VSe2 (space group P-6m2), sheet, 4 layers
functional: optB88-vdW
net magnetic moment μ: 0.29 μB/atom

CoPt3Ni2 (space group C2/m), (100) surface, 12.9 Å film
functional: DFT (PBEsol)
mean nearest-neighbor separation: 2.564 Å
film thickness (nucleus to nucleus): 10.75 Å
separation of the closest pair of atoms: 2.540 Å